DFT results

According to r²SCAN+U and HSE06, monoclinic Mn6OF11 in Cm (remark: signs depend on the cell's orientation) has a piezoelectric polarisation per unit strain, e31 of 0.15 C m⁻², a piezoelectric polarisation per unit strain, e32 of -0.04 C m⁻², a piezoelectric polarisation per unit strain, e33 of 0.47 C m⁻² and a piezoelectric polarisation per unit strain, e35 of 0.06 C m⁻². According to r²SCAN, monoclinic Ta12MoO33 in C2 (remark: signs depend on the cell's orientation) has a piezoelectric polarisation per unit strain, e14 of -0.03 C m⁻², a piezoelectric polarisation per unit strain, e16 of -0.01 C m⁻², a piezoelectric polarisation per unit strain, e21 of -0.04 C m⁻², a piezoelectric polarisation per unit strain, e22 of 0.00 C m⁻², a piezoelectric polarisation per unit strain, e23 of 0.06 C m⁻² and a piezoelectric polarisation per unit strain, e25 of 0.01 C m⁻². At the r²SCAN+U and HSE06 level, In7IrVO8 in F-43m (remark: signs depend on the cell's orientation) shows a piezoelectric polarisation per unit strain, e14 of -0.41 C m⁻². At the r²SCAN+rVV10 and r²SCAN level, monoclinic AgMgGaTe3 in Cm (remark: signs depend on the cell's orientation) shows a piezoelectric polarisation per unit strain, e31 of 0.03 C m⁻², a piezoelectric polarisation per unit strain, e32 of 0.00 C m⁻², a piezoelectric polarisation per unit strain, e33 of -0.08 C m⁻² and a piezoelectric polarisation per unit strain, e35 of -0.04 C m⁻². At the r²SCAN level, MgIn2GeO6 in R3 (remark: signs depend on the cell's orientation) shows a piezoelectric polarisation per unit strain, e11 of -0.22 C m⁻², a piezoelectric polarisation per unit strain, e14 of 0.08 C m⁻², a piezoelectric polarisation per unit strain, e15 of -0.27 C m⁻², a piezoelectric polarisation per unit strain, e22 of 0.02 C m⁻², a piezoelectric polarisation per unit strain, e31 of -0.64 C m⁻² and a piezoelectric polarisation per unit strain, e33 of -1.72 C m⁻². At the r²SCAN level, Li2ZnGe in F-43m (remark: signs depend on the cell's orientation) shows a piezoelectric polarisation per unit strain, e14 of -0.91 C m⁻². At the r²SCAN+rVV10 and HSE06 level, monoclinic Gd(NO3)(OH)2 in P21 (remark: signs depend on the cell's orientation) shows a piezoelectric polarisation per unit strain, e14 of 0.02 C m⁻², a piezoelectric polarisation per unit strain, e16 of 0.00 C m⁻², a piezoelectric polarisation per unit strain, e21 of 0.12 C m⁻², a piezoelectric polarisation per unit strain, e22 of 0.28 C m⁻², a piezoelectric polarisation per unit strain, e23 of 0.32 C m⁻² and a piezoelectric polarisation per unit strain, e25 of -0.10 C m⁻². According to r²SCAN and HSE06, BaRuTeO6 in P312 (remark: signs depend on the cell's orientation) has a piezoelectric polarisation per unit strain, e14 of -0.04 C m⁻² and a piezoelectric polarisation per unit strain, e22 of -0.17 C m⁻². At the r²SCAN+U and HSE06 level, monoclinic YBi3Cr4O12 in Pm (remark: signs depend on the cell's orientation) shows a piezoelectric polarisation per unit strain, e11 of -0.17 C m⁻², a piezoelectric polarisation per unit strain, e12 of -0.06 C m⁻², a piezoelectric polarisation per unit strain, e13 of 0.57 C m⁻², a piezoelectric polarisation per unit strain, e15 of -0.33 C m⁻², a piezoelectric polarisation per unit strain, e24 of -0.49 C m⁻² and a piezoelectric polarisation per unit strain, e26 of 0.76 C m⁻². At the r²SCAN level, monoclinic Bi6HfO8(PO4)2 in C2 (remark: signs depend on the cell's orientation) shows a piezoelectric polarisation per unit strain, e34 of 1.01 C m⁻² and a piezoelectric polarisation per unit strain, e36 of -0.54 C m⁻². According to r²SCAN, hexagonal ScGaO3 in P63cm (remark: signs depend on the cell's orientation) has a piezoelectric polarisation per unit strain, e15 of 0.08 C m⁻², a piezoelectric polarisation per unit strain, e31 of 0.02 C m⁻² and a piezoelectric polarisation per unit strain, e33 of -0.57 C m⁻². At the r²SCAN+rVV10 and r²SCAN level, La5GaSe8 in I-4 (remark: signs depend on the cell's orientation) shows a piezoelectric polarisation per unit strain, e14 of -0.43 C m⁻², a piezoelectric polarisation per unit strain, e15 of -0.66 C m⁻², a piezoelectric polarisation per unit strain, e31 of -0.10 C m⁻² and a piezoelectric polarisation per unit strain, e36 of -0.37 C m⁻².